Computed values

Within r²SCAN+rVV10, HgAu₂SnSe₄ (mercury gold tin selenide) (I4̄, #82) is found to have a ΔHf of -0.2 eV per atom.